TlMnSbI6 in P312 by SevenNet-0 (machine-learned potential) -> bulk modulus B0 12 GPa
CaIn2Ir4Sn4 in I-42m by r2SCAN -> V/N 21.5 Å³/atom
GaAl3N2P2 in P3m1, (11-20) surface, 5.2 Å film by PBEsol -> ionization energy 5.45 eV
Ta6GeSe11 in P-62m, close dopant pair by r2SCAN+D3(BJ)-ATM+SOC (remark: doubtful: it includes the strain energy of another functional's geometry) -> pair interaction energy (negative = attractive) -0.421 eV
Sr2CuO3 in Immm, Pb substituting for Sr, 1 in 10 by PBEsol -> DOS near EF (about ±0.4 eV) 0.128 states/eV per atom
V2PdCu in P4/mmm, Ag substituting for Cu, 1 in 8 by r2SCAN -> cell parameter a 3.651 Å, cell parameter along the c axis 3.980 Å, ⟨dNN⟩ (dopant site, 12-fold coordination) 2.712 Å, volumetric strain based on volume per atom 1.337 %
Pt2Au in I4/mmm, (110) surface plane, 4.0-Å-thick slab by r2SCAN+SOC -> DOS near EF (about ±0.2 eV) 1.370 states/eV per atom
La2PAs in P4/mmm, neutral native phosphorus interstitial (P_i), 32-atom cell, chemical potentials of the pure elements by HSE06 (remark: doubtful: it includes the strain energy of another functional's geometry) -> defect formation enthalpy ΔHf 1.79 eV
Fe2Al in I41/amd, (001) surface plane, 22.3-Å-thick slab by PBEsol -> vacuum work function 4.46 eV
A15 iron in Pm-3n, (001) surface plane, 11.6-Å-thick slab by r2SCAN -> DOS near EF (about ±0.2 eV) 0.734 states/eV per atom, spin polarisation near the Fermi level -66.17 %, largest single-site spin moment (m_max) 3.087 μ_B
Mg3CdZn2O6 in Pmm2, substitutional copper on the zinc site (Cu_Zn) (site 1 of 2), 1 of 8 replaced by HSE06 -> substitutional energy 2.30 eV
TiCo2Sn in P4/mmm, (110) surface plane, 6.5-Å-thick slab by PBEsol -> net spin moment 0.04 Bohr magnetons per atom
SrCuGa6 in P4/mmm, neutral vacant gallium site (Va_Ga) (next to 5 Ga), 32 atoms per supercell by vdW-DF3-opt2 -> DOS near EF (about ±0.4 eV) 0.306 states/eV per atom
Ag4Cu in Pmmm by r2SCAN -> DOS near EF (about ±0.2 eV) 0.247 states/eV per atom
LaFeSi2 in Cmcm by PBEsol+DMFT -> maximum dynamically screened moment of a d shell in the paramagnetic state 0.331 μ_B, max. d-shell μ_inst 1.728 μ_B, quasiparticle mass renormalisation 1.315
BaSrPdAg in F-43m, neutral vacant silver site (Va_Ag), 32-atom cell, chemical potentials of the pure elements by r2SCAN -> defect formation enthalpy ΔHf 0.34 eV